DFT results

B2IrN2NiY2 [P-4m2]
functional: WC
remark: doubtful: it includes the strain energy of another functional's geometry
formation energy: -1.3 eV/atom

CsNa2CeCl6 [R3]
functional: MACE-MPA-0 (machine-learned potential)
formation energy: -2.1 eV/atom